With rev-vdW-DF2, we obtain for an ordered monolayer of the carboxylic acid C13H26O2 (R-COOH → RCOO* + H*, R = dodecyl, H* on a surface anion) on clean anatase TiO2(101) surface (2.58 molecules per nm², 1 per cell) (remark: this kind of calculation missed its lab check) a z_max(molecules) − z_max(uncoated surface), excluding H atoms of 8.8 Å.

Calculations on an ordered monolayer of the carboxylic acid C13H10O2 (R-COOH → RCOO* + ½ H2, R = biphenyl-4-yl) on (111) face of bare copper (3.64 molecules per nm², 1 per cell) with rev-vdW-DF2 (remark: this kind of calculation missed its lab check) yield a z_max(molecules) − z_max(uncoated surface), excluding H atoms of 9.6 Å.